First-principles data

An N atom (in C4H12N2Sn; bonded to 2 C and Sn) of the adsorbed product of the step O-H* + O-Sn(NMe2)3* → (O)2Sn(NMe2)2* + HNMe2 (earlier: Sn(NMe2)4 binds at O-H and loses NMe2 as HNMe2) on hydroxylated rutile SnO2(110), 4.7 OH_t and 4.7 OH_b per nm² (surface coverage 0.78 nm⁻²) was studied in HSE06 ΔSCF on r2SCAN+rVV10 geometries (remark: its lab check passed, but had no case like this; the product may have lower forms), where its N 1s binding energy (referenced to the vacuum level of the adsorbate-free surface, calibrated to one measured line) equals 403.76 eV.
Within hybrid DFT (HSE06), Au on Ga's site in wurtzite GaN (P63mc) (charge +1, spin 3/2, about C3v symmetry, nucleus: Ga with 4 N at 1.93 to 1.95 Å, 3.24 Å from the atom with the most spin, mean of 6 alike) (remark: the isotropic part lacks core polarization) is found to have a Fermi contact term for ⁶⁹Ga of -18.9 MHz and a dipolar hyperfine coupling T(⁶⁹Ga) (A∥ = A_iso + 2T) of -0.65 MHz.
N on O's site next to a vacancy of O in cubic Sc2O3 (Ia-3) (charge -1, C1 symmetry, local vibrational mode: the only one) was studied in DFT (r2SCAN) (remark: its lab check passed, but had no case like this; may lie within the host's longitudinal optical band), where its harm. freq. equals 720 cm^-1.
Within LDA on r2SCAN+rVV10 geometries, a free-standing (111) film of 5 cation layers cut from non-polar orthorhombic (Pbcn) ZrO2 (indexed on a 5.0 × 5.6 × 5.2 Å cell, with 2 H2O taken up on each face per 48 Å² cell) (remark: the same calculation in r2SCAN+rVV10 missed its lab check; the Pbcn crystal isn't quite a minimum; the bare film is only metastable; it may have no barrier to the lower form; only metastable) is found to have an energy of adsorption on the initially bare film, per H2O (negative when energetically favoured) of -2.032 eV.
Zn at the coincidence interface of Ir(111) with Ta-terminated WC-type TaN(0001) (one solute atom per 1.02 nm², matched at 16:13 surface cells, rotated by 13.9°, TaN strained by 2.7% and 2.7%) was studied in DFT (r2SCAN) (remark: this method missed its lab check; an idealized interface, with no sites tried inside the TaN; the host has moments that may be an artifact; the conductor would break within itself first), where its ΔW_sep per solute atom (Rice-Wang), solute on the Ir fracture surface, negative for embrittlement equals -0.55 eV and its change in ideal work of separation per area, solute remaining on the Ir surface equals -0.09 J/m^2.
Within harmonic transition-state theory on RPBE//rev-vdW-DF2, the H-transfer step from adsorbed C2H5 to the Rh(100) surface, C2H5* → C2H4* + H* is found to have a log10 of the forward rate coefficient in s⁻¹ at 200 °C of 10.3, a log10 of the forward rate coefficient in s⁻¹ at 300 °C of 10.8, a log10 of the forward rate coefficient in s⁻¹ at 400 °C of 11.1 and a common logarithm of the rate constant of the back reaction in s⁻¹ per site, at 300 °C and unit coverages of 7.4.
An O atom (bonded to C and Si; accepting an H bond from O; one of 3 alike) of intact adsorbed (3-aminopropyl)triethoxysilane on dehydrated amorphous SiO2 with strained, exposed Si sites and 1.4 free OH/nm² (surface coverage 0.69 nm⁻²) was studied in r2SCAN ΔSCF on r2SCAN+rVV10 geometries (remark: not checked against measurements; one small patch, and a learned potential made the glass; the surface is metastable, as it has a lower form), where its core-level O 1s binding-energy shift (relative to O bonded to C and Si in gaseous APTES) equals 0.87 eV, its initial-state part of the O 1s shift (relative to O bonded to C and Si in gaseous APTES) equals 1.65 eV and its final-state (screening) part of the O 1s shift (relative to O bonded to C and Si in gaseous APTES) equals -0.78 eV.
interstitial Y in amorphous Ta75Si25 (initially placed in the largest voids and relaxed, averaged over sites) was studied in RPBE on r2SCAN geometries (remark: the same calculation in r2SCAN missed its lab check; a learned potential made the glass; single hops understate the barrier to diffusion), where its lowest hopping barrier (single jump) equals 2.01 eV and its saddle-point energy of the lowest-barrier hop relative to bulk Y equals 4.82 eV.
Within PBEsol ΔSCF on r2SCAN+rVV10 geometries, an Al atom (in C4H10AlO4; bonded to 2 O, and to 3 O of the surface) of the adsorbed product of the step O-AlMe(OiPr)* + O3 → O-Al(OiPr)(OOOMe)* (earlier: AlMe2(OiPr) monomer binds at O-H and loses Me as CH4) on hydroxylated α-Al2O3(0001), with 15.3 bridging OH per nm² (coverage 0.73 per nm²) (remark: not checked against measurements; the product may have lower forms) is found to have an E_B(Al 2p3/2) − E_B(Al 2p3/2 of gaseous AlMe2(OiPr), site bonded to O and 2 C) of -1.73 eV.
Within DFT-PBEsol, Hf0.5Zr0.5O2 in the tetragonal P42/nmc structure with La replacing 12.5% of the cations, charge-balanced by vacancies on 3.12% of the O sites (epitaxially strained to the (001) plane of the polar phase at +2% biaxial strain, in its own lowest-energy orientation, single Hf14Zr14La4O62 SQS) (remark: not checked against measurements; the tetragonal cell is distorted, and is tetragonal only on average) is found to have a calculated E_gap (counting any defect levels) of 3.69 eV.
Within harmonic transition-state theory on rev-vdW-DF2, ZrHF3(ads) → ZrF3(ads) + H(ads) on Al-terminated D023-ZrAl3(110) (remark: this method missed its lab check on barriers) is found to have a log10 of the forward rate coefficient in s⁻¹ at 200 °C of 6.4, a log10 of the forward rate coefficient in s⁻¹ at 300 °C of 7.8, a log10 of the forward rate coefficient in s⁻¹ at 400 °C of 8.7 and a common logarithm of the rate constant of the back reaction in s⁻¹ per site, at 300 °C and unit coverages of 11.6.
Within harmonic transition-state theory on optB88-vdW//rev-vdW-DF2, the reaction O2* → 2 O* on Ir(111) precovered with 3.1 acac per nm² (1.61 nm² cell, acac: acetylacetonate) (remark: the same calculation in rev-vdW-DF2 missed its lab check on clean surfaces' barriers; the layer rearranges into a lower form than its reference; the layer has a lower arrangement that the search missed; counts from the reactant's rearranged layer; the search may have missed a lower arrangement of the layer) is found to have a common logarithm of the rate constant of the back reaction in s⁻¹ per site, at 300 °C and unit coverages of -6.5.
Within DFT (r2SCAN), an O atom (bonded to 1 In, 1 Ga and 1 Zn; 2.86 Å from the defect) at an O vacancy holding two H (charge 0; as two H on metals; the missing O was bonded to 1 In and 2 Zn; nearest metals Zn at 2.0 Å, In at 2.0 Å, Zn at 2.3 Å, In at 3.2 Å and Ga at 3.5 Å) in In-Ga-Zn oxide (amorphous, 3:1:2 metal atomic ratio) (remark: such values missed their lab check; a learned potential made the glass) is found to have a ¹⁷O quadrupole coupling constant (C_Q) of 3.66 MHz and a η (EFG) of 0.77.
Within r2SCAN molecular dynamics, one impact of a neutral 25 eV Cl atom on Si(100)-(2×1), with one Br on each dimer atom (incident along the normal, aimed at a point 0.1 Å from the highest Si atom, on a line that passes 0.77 Å from Br 2.1 Å above the top and 0.10 Å from Si at the top, slab at 0 K, depths below the host's highest atom, negative above it) (remark: one trajectory, not a mean) is found to have a projectile depth at 0.8 fs of -5.86 Å, a projectile depth at 6.1 fs of -5.23 Å, a projectile depth at 11.5 fs of -4.60 Å, a projectile depth at 16.9 fs of -3.97 Å, a projectile depth at 22.9 fs of -3.36 Å and a projectile depth at 25.2 fs of -3.20 Å.
Within ωB97M-V/SMD//B3LYP-D4, the aqueous cleavage of the Si-Si bond of Si(SiH3)3-SiH3 (a cluster model of silicon) by HF with H3O⁺ (3 further explicit waters, etchant at 1 mol/L, its parts already together, direct path with no adduct) (remark: this method missed its lab check) is found to have a Δ‡G at 25 °C (greatest increase from the reactants or any preceding local minimum) of 170.5 kJ mol⁻¹ and a log10 k (Eyring, per bond, k in s⁻¹, 25 °C, 1 M preassociated etchant) of -17.1.
Within DFT (r2SCAN), nitrogen on the oxygen site near the interface of a-Al2O3 on a-InGa3Zn2O8 (at a depth of 2.5 Å in amorphous InGa3Zn2O8 from interface 1, with 2 Ga and 2 Zn nearest neighbors) (remark: one site in one model; includes a wider rearrangement of the stack; the same calculation in HSE06 missed its lab check) is found to have an effective correlation energy U (negative for negative-U behavior), charge state 0 of -0.10 eV.
Within transition-state theory on RPBE with r2SCAN+rVV10's prefactor, a single nickel adatom at the B-type step edge, with its triangular microfacet, on copper (111) (remark: the same calculation in r2SCAN+rVV10 missed its lab check on barriers) is found to have a step-down hop rate per path at 25 °C of 350 s⁻¹, a step-down hop rate per path at 100 °C of 33000 s⁻¹, a step-down hop rate per path at 250 °C of 5.9e+06 s⁻¹ and a step-down hop rate per path at 400 °C of 1e+08 s⁻¹.
An O atom (neighbours Zn at 1.90 Å (which has 4 O), Zn at 2.02 Å (4 O), Zn at 2.04 Å (4 O), In at 2.07 Å (5 O); 2.38 Å from the defect) at an O vacancy (charge +2; the missing O was bonded to 2 In and 2 Zn; nearest metals Zn at 2.3 Å, Zn at 2.4 Å, In at 2.5 Å, In at 2.6 Å and Zn at 2.9 Å) in a-InZnO (In:Zn = 1:3) was studied in r2SCAN ΔSCF (remark: not checked against measurements; a learned potential made the glass; without the cell's charged background, about 0.2 eV higher per unit of positive charge), where its O 1s chemical shift in binding energy, referenced to the average of all O sites in the defect-free film equals 0.59 eV.
Within RPBE-D3//r2SCAN+rVV10, CHF3 adsorbed on aminated monoclinic HfO2(001), with 3.8 bridging NH2 and 3.8 bridging OH per nm² (coverage 0.95 per nm², intact) (remark: not checked against measurements; the surface is metastable, as it has a lower form) is found to have an adsorbate binding energy E_b (more negative = stronger binding) of -0.29 eV.
Within r2SCAN+rVV10, a freestanding (111)-oriented brookite (Pbca) TiO2 film 4 cation layers thick (indexing cell 9.2 Å × 5.4 Å × 5.1 Å, H2O uptake of 4 per 74 Å² per side) (remark: not checked against measurements; these methods wrongly put other TiO2 phases below rutile) is found to have an energy with respect to bulk rutile (P42/mnm) and gas-phase H2O at 0 K of 2.3 meV per cation and an E_rel of the parent bulk (ref. bulk rutile, P42/mnm) of -15.8 meV per cation.
Within RPBE//rev-vdW-DF2, the reaction SiI2CH3* → CH3* + SiI2* on Mo/Si-terminated tetragonal MoSi2(110) (remark: not checked against measurements) is found to have a Δ_rE for separately adsorbed species of 0.98 eV.
Within r2SCAN+rVV10 + transition-state theory with a kT/h prefactor, a near-interface Al-O bond (regular, non-defective) in SiO2 on polar-face Al0.25Ga0.75N (0.1 Å into the amorphous SiO2 from interface 1, the metal face, (0001), of Al0.25Ga0.75N against SiO2, total charge 0, reaction: Al-O + H2 → Al-H + H-O) (remark: one path at one site in one model; the reactants have a lower arrangement; not checked against measurements) is found to have a base-10 logarithm of the zero-point-corrected forward rate in s⁻¹ at 125 °C of 5.7 and a base-10 logarithm of the zero-point-corrected forward rate in s⁻¹ at 400 °C of 8.9.
The band of the C-O stretch of CO bonded to Ru (the lower in wavenumber of 2 such; one mode per cell) at the reacting site after the step Ru(chd)(CO)3 → Ru(chd)(CO)2* + CO (chd = 1,3-cyclohexadiene) on β-phase Si3N4 (0001) surface with areal densities of 6.0 NH2/nm² and 6.0 NH/nm² (slab model with a cell area of 1.5 nm²) was studied in r2SCAN+rVV10 (remark: such values missed their lab check in r2SCAN+rVV10; the product may have lower forms), where its harm. freq. equals 1945 cm^-1 and its ω_harm (D in place of H) equals 1944 cm^-1.
Within optB88-vdW//rev-vdW-DF2, the reaction Ti(N(CH3)2)2Cl2* + Si* → Ti(N(CH3)2)2Cl* + SiCl* on Si/Ti-terminated Ti5Si3(0001) (remark: the same calculation in rev-vdW-DF2 missed its lab check; the program warned about an electronic state; the barrier may be far too high, as the path may not begin at the reactant's lowest pose; only an estimate, as no saddle converged) is found to have an activation energy relative to the separately adsorbed reactants of 0.96 eV.